With r2SCAN, we obtain for defect chalcopyrite Al₂Te₄Zn a softest optical mode frequency at q = 0 (negative if unstable) of 64.20 cm-1, a κl,avg (300 K) of 6.358 W m-1 K-1, an in-plane (⊥ c) lattice thermal conductivity at 300 K of 6.109 W m-1 K-1, a lattice thermal conductivity parallel to c (300 K) of 6.856 W m-1 K-1 and a κl,avg (300 K, no isotope scattering) of 6.574 W m-1 K-1. Calculations on Ta4CrRu3N4 (space group I4mm) with PBEsol yield a bulk modulus K of 323 GPa. Calculations on tetragonal CdPt₂SrZn (space group I4̄m2) with optPBE-vdW yield a volume of 22 Å3/atom. Calculations on monoclinic Ag₂CuF₆Ga (space group C2/m) with PBEsol+D3(BJ) (remark: without LO-TO splitting) yield a highest phonon wavenumber at q = 0 (without LO–TO splitting) of 572 cm-1. Calculations on rhombohedral NiSi₄Zr (space group R3̄m) with r2SCAN yield a volume of 16 Å3/atom. Calculations on Al₂MgO₄ spinel (space group Fd3̄m) with r2SCAN yield a softest optical mode frequency at q = 0 (negative if unstable) of 265.8 cm-1, a relative permittivity εr (electronic contribution, averaged over directions) of 2.903, a directionally averaged long-wavelength refractive index of 1.704 and an optical anisotropy Δn (ne − no) of 0.000. Experiment gives it an electronic permittivity of 3 (from n squared) and a refractive index of 1.723 (spinel, at 589 nm, approximate value). With WC, we obtain for Zr3Pt3GeSi2 (space group Imm2) a harmonic mean of the directional hole effective masses of 0.459 m_e. Calculations on MoSi2-type AlAu₂ with LDA yield an average DOS within approximately ±0.2 eV of the Fermi level of 0.229 states/eV per atom and an average Fermi velocity of 11.82 10⁵ m/s.